| Crystal | Case | Theory | Remark | Result |
|---|---|---|---|---|
| α-cristobalite SiO2(101) with a surface NH2 density of 4.9 nm⁻² | etch step (*O)2SiF2 + H2O(g) → (*O)SiF2(OH) + *OH (H2O breaking the Si-O back bond; once the site has reacted with 1 HF), in-plane cell area of 1.63 nm² | r2SCAN+rVV10 | the surface is metastable, as it has a lower form | highest occupied level of the slab (before the step, relative to vacuum) -6.10 eV; lowest unoccupied level of the slab (before the step, relative to vacuum) -0.73 eV; change in the cell's outward dipole (with the products adsorbed, from the surface before the step) -0.21 e Å |
| NH2/NH-terminated β-Si3N4(0001) (6.0 and 6.0 nm⁻², respectively) | reaction N-H* + [Cu(iPr-amd)]2 → N-Cu2(iPr-amd)* + HiPr-amd (first ligand exchange; iPr-amd = N,N'-diisopropylacetamidinato), simulation cell of area 1.50 nm² | r2SCAN+rVV10 | - | highest occupied level of the slab (before the step, relative to vacuum) -4.24 eV; lowest unoccupied level of the slab (before the step, relative to vacuum) -0.54 eV; highest occupied level of the slab (after the step, with any gaseous product gone, relative to vacuum) -3.60 eV; lowest unoccupied level of the slab (after the step, with any gaseous product gone, relative to vacuum) -0.63 eV |